Simulation summary

Q: What does optB88-vdW//rev-vdW-DF2 give for the reaction MoH2Cp2* + O* → MoH2(Cp)* + cyclo[CH(O)CHCHCHCH]* on Mo(111) (remark: this method puts whole depositions too far uphill; an adsorbate's ring lies on the surface, and has nearly left its metal)?
A: The energy change of the surface reaction, each species adsorbed on its own is 0.83 eV.

Task: estimate the r²SCAN+rVV10//rev-vdW-DF2 result for the reaction Ir(CH2CHCH2)3* → Ir(CH2CHCH2)2(CH2CHCH)* + H* on Ir(100) (remark: this method puts whole depositions too far uphill).
Answer: energy change of the surface reaction, each species adsorbed on its own -4.18 eV

Task: estimate the rev-vdW-DF2 result for the elementary step AlH3F(ads) + ZrF3(ads) → ZrHF3(ads) + AlH2F(ads) on Al-terminated D0_23 ZrAl3(110) (remark: this method puts whole depositions too far uphill).
Answer: energy change of the surface reaction, each species adsorbed on its own -0.82 eV

Q: What does optB88-vdW//rev-vdW-DF2 give for the reaction Mo((CH3)3CN)2(NH2)* → Mo((CH3)3CN)2* + NH2* on Mo/N-terminated β-Mo2N(001) (remark: this method puts whole depositions too far uphill; the program warned about an electronic state)?
A: The energy change of the surface reaction, each species adsorbed on its own is -0.17 eV.

Q: What does RPBE//rev-vdW-DF2 give for the reaction SiHCl3* → SiHCl2* + Cl* on Ru/Si-terminated CsCl-type RuSi(110) precovered with 16.5 Ru per nm² (0.97 nm² cell) (remark: not checked against measurements; the program warned about an electronic state; an adsorbed state may be short-lived; it may split as it lands; the surface itself rearranges)?
A: The energy change of the surface reaction, each species adsorbed on its own is -2.23 eV.

Q: What does optB88-vdW//rev-vdW-DF2 give for the reaction Zr(CH3O)(MeCp)2(CH3)* + H* → Zr(MeCp)2(CH3)* + CH3OH* on Si-terminated ZrSi2(021) (axes c < a < b) (remark: this method puts whole depositions too far uphill)?
A: The energy change of the surface reaction, each species adsorbed on its own is 1.03 eV.

Task: estimate the r²SCAN+rVV10//rev-vdW-DF2 result for the elementary step CH3CH(CH3)NC(CH2)NC(CH3)CH3* → CH3CH(CH3)NC(CH2)NC(CH2)CH3* + H* on the Al/Cu-terminated η2-CuAl(001) surface, with cell axes ordered b < c < a (remark: not checked against measurements).
Answer: energy change of the surface reaction, each species adsorbed on its own -0.31 eV

Q: What does rev-vdW-DF2 give for CH3NH* → CH3* + NH* on the Mo/Si-terminated tetragonal MoSi2(110) surface (remark: not checked against measurements)?
A: The energy change of the surface reaction, each species adsorbed on its own is -0.54 eV.